First-principles data

cubic Laves phase UMn2 | r²SCAN | plasma energy ħω_p 2.89 eV | Fermi velocity v_F (rms) 2.24 ×10⁵ m/s | figure of merit ρ_0λ 14.8 ×10⁻¹⁶ Ω m² | transport spin polarization -7 %
Mo5SiP2 (Immm) | r²SCAN | plasma energy ħω_p 3.36 eV | Fermi velocity v_F (rms) 3.27 ×10⁵ m/s | figure of merit ρ_0λ 15.4 ×10⁻¹⁶ Ω m² | lowest plasma frequency ω_p 2.31 eV | maximum plasma frequency 3.96 eV | ρλ along the most favorable axis 12.2 ×10⁻¹⁶ Ω m²
Sc12Ni6Sn (Im-3) | r²SCAN | plasma energy ħω_p 1.74 eV | Fermi velocity v_F (rms) 1.45 ×10⁵ m/s | figure of merit ρ_0λ 27.6 ×10⁻¹⁶ Ω m² | transport spin polarization 14 %
Pd3As (I-4) | r²SCAN | plasma energy ħω_p 2.62 eV | Fermi velocity v_F (rms) 3.27 ×10⁵ m/s | figure of merit ρ_0λ 25.1 ×10⁻¹⁶ Ω m² | lowest plasma frequency ω_p 2.19 eV | maximum plasma frequency 3.32 eV | ρλ along the most favorable axis 16.3 ×10⁻¹⁶ Ω m²
Ca2TiPd3As4 (P-4m2) | r²SCAN | plasma energy ħω_p 4.04 eV | Fermi velocity v_F (rms) 5.95 ×10⁵ m/s | figure of merit ρ_0λ 21.9 ×10⁻¹⁶ Ω m² | lowest plasma frequency ω_p 0.55 eV | maximum plasma frequency 4.93 eV | ρλ along the most favorable axis 14.9 ×10⁻¹⁶ Ω m²
CaAgAl2 (R-3m) | r²SCAN | plasma energy ħω_p 4.36 eV | Fermi velocity v_F (rms) 6.33 ×10⁵ m/s | figure of merit ρ_0λ 17.9 ×10⁻¹⁶ Ω m² | lowest plasma frequency ω_p 3.72 eV | maximum plasma frequency 4.65 eV | ρλ along the most favorable axis 16.4 ×10⁻¹⁶ Ω m²
Mg2Au8Ge (Immm) | r²SCAN | plasma energy ħω_p 6.17 eV | Fermi velocity v_F (rms) 9.49 ×10⁵ m/s | figure of merit ρ_0λ 12.8 ×10⁻¹⁶ Ω m² | lowest plasma frequency ω_p 5.65 eV | maximum plasma frequency 6.51 eV | ρλ along the most favorable axis 11.8 ×10⁻¹⁶ Ω m²
MnGaGe (P4/nmm) | r²SCAN | plasma energy ħω_p 4.58 eV | Fermi velocity v_F (rms) 5.50 ×10⁵ m/s | figure of merit ρ_0λ 14.0 ×10⁻¹⁶ Ω m² | lowest plasma frequency ω_p 4.45 eV | maximum plasma frequency 4.64 eV | ρλ along the most favorable axis 13.5 ×10⁻¹⁶ Ω m²
Ba2CoRuO6 (I4/mmm) | r²SCAN+U | plasma energy ħω_p 1.42 eV | Fermi velocity v_F (rms) 1.73 ×10⁵ m/s | figure of merit ρ_0λ 45.3 ×10⁻¹⁶ Ω m² | lowest plasma frequency ω_p 0.99 eV | maximum plasma frequency 2.03 eV | ρλ along the most favorable axis 27.6 ×10⁻¹⁶ Ω m²
SrIr4Ge6 (I-42m) | r²SCAN | plasma energy ħω_p 3.00 eV | Fermi velocity v_F (rms) 6.24 ×10⁵ m/s | figure of merit ρ_0λ 36.0 ×10⁻¹⁶ Ω m² | lowest plasma frequency ω_p 1.16 eV | maximum plasma frequency 3.58 eV | ρλ along the most favorable axis 25.4 ×10⁻¹⁶ Ω m²
Hf4Al2CN (P-3m1) | r²SCAN | plasma energy ħω_p 3.94 eV | Fermi velocity v_F (rms) 5.15 ×10⁵ m/s | figure of merit ρ_0λ 17.2 ×10⁻¹⁶ Ω m² | lowest plasma frequency ω_p 3.57 eV | maximum plasma frequency 4.11 eV | ρλ along the most favorable axis 17.2 ×10⁻¹⁶ Ω m²
Ba3Ga2SnGe (Imm2) | r²SCAN | plasma energy ħω_p 2.11 eV | Fermi velocity v_F (rms) 4.21 ×10⁵ m/s | figure of merit ρ_0λ 47.9 ×10⁻¹⁶ Ω m² | lowest plasma frequency ω_p 0.77 eV | maximum plasma frequency 2.85 eV | ρλ along the most favorable axis 27.1 ×10⁻¹⁶ Ω m²